Simulation summary

r2SCAN meta-GGA predicts that Ag5 Au1 Ca6 in Cmmm, No. 65 has a reflectance at 450 nm of 51 %, a reflectance at 550 nm of 65 %, a reflectance at 633 nm of 65 % and a reflectance at 650 nm of 63 %.
r2SCAN meta-GGA gives As1 La1 O1 Ta1 in P4/nmm, No. 129 a reflectance at 450 nm of 42 %, a reflectance at 550 nm of 35 %, a reflectance at 633 nm of 34 % and a reflectance at 650 nm of 34 %.
r2SCAN+U predicts that Nb1 O6 Sn1 Ti1 in P-31c, No. 163 has a reflectance at 450 nm of 11 %, a reflectance at 550 nm of 9 %, a reflectance at 633 nm of 9 % and a reflectance at 650 nm of 9 %.
r2SCAN meta-GGA gives Sc2MgNbC in P4/mmm a reflectance at 450 nm of 40 %, a reflectance at 550 nm of 46 %, a reflectance at 633 nm of 48 % and a reflectance at 650 nm of 47 %.
r2SCAN meta-GGA gives Rh5 Sc6 Zn1 in Immm, No. 71 a reflectance at 450 nm of 31 %, a reflectance at 550 nm of 42 %, a reflectance at 633 nm of 54 % and a reflectance at 650 nm of 57 %.
r2SCAN meta-GGA predicts that MgIn8Ga2 in Cmmm has a reflectance at 450 nm of 89 %, a reflectance at 550 nm of 89 %, a reflectance at 633 nm of 89 % and a reflectance at 650 nm of 89 %.
r2SCAN meta-GGA predicts that Ca1 Sr1 Zn1 in I4mm, No. 107 has a reflectance at 450 nm of 51 %, a reflectance at 550 nm of 75 %, a reflectance at 633 nm of 73 % and a reflectance at 650 nm of 73 %.
r2SCAN meta-GGA gives Rh6 W1 Zn5 in Cmmm, No. 65 a reflectance at 450 nm of 56 %, a reflectance at 550 nm of 56 %, a reflectance at 633 nm of 54 % and a reflectance at 650 nm of 54 %.
r2SCAN meta-GGA predicts that Ga2 In1 Rh1 in Cmcm, No. 63 has a reflectance at 450 nm of 54 %, a reflectance at 550 nm of 51 %, a reflectance at 633 nm of 55 % and a reflectance at 650 nm of 57 %.
r2SCAN meta-GGA gives Co1 Hf6 Sn2 in P-62m, No. 189 a reflectance at 450 nm of 45 %, a reflectance at 550 nm of 50 %, a reflectance at 633 nm of 51 % and a reflectance at 650 nm of 51 %.
r2SCAN meta-GGA gives Bi1 Mn1 Pt5 in P4/mmm, No. 123 a reflectance at 450 nm of 64 %, a reflectance at 550 nm of 66 %, a reflectance at 633 nm of 65 % and a reflectance at 650 nm of 65 %.
r2SCAN meta-GGA gives Ge2 La1 Mg2 in P4/mmm, No. 123 a reflectance at 450 nm of 53 %, a reflectance at 550 nm of 54 %, a reflectance at 633 nm of 52 % and a reflectance at 650 nm of 51 %.